Calculated properties

Compound & Space group & Case & Functional & Remark & Result \\
\hline
SnAg2CaS4(100) surface & I-42m & 9.2 Å thick & DFT-HSE06 & - & ⟨d_NN⟩ 2.432 angstrom; distance between the top and bottom atomic planes of the slab 8.960 angstrom; shortest interatomic distance 2.365 angstrom \\
Ag3LiSc4Se8 & I-4 & - & DFT-PBEsol & - & ΔH_f -1.20 eV/atom \\
V2NbTa3C6 & P4mm & - & SCAN+rVV10 & - & average DOS within approximately ±0.4 eV of the Fermi level 0.435 states/eV per atom \\
Ir5Ge7 & I4mm & neutral missing Ge atom (v_Ge) (site 1 of 3), in the germanium-rich limit, using a cell of 36 atoms & PET-MAD-S 1.6 (machine-learned potential) & - & E_f 2.35 eV \\
D024 ZrPt3 & P63/mmc & (0001) surface, 6.9 Å film & r2SCAN+D3(BJ)+SOC & doubtful: it includes the strain energy of another functional's geometry & surface energy 2.48 J/m² \\
Sn2Zr6O & P4/mnc & neutral missing Sn atom (v_Sn), 36-atom supercell & DFT-PBEsol & - & average DOS within approximately ±0.4 eV of the Fermi level 0.806 states/eV per atom \\
CaPb4Te4Se & I4/m & - & SG4 & doubtful: it includes the strain energy of another functional's geometry & mixing enthalpy with respect to I4/m CaPb4Te5 and I4/m CaPb4Se5 8.904 meV per atom \\
MoW2Nb2Ta(010) surface & Amm2 & 4.5 Å thick & DFT-PBEsol & - & surface energy 2.95 J/m² \\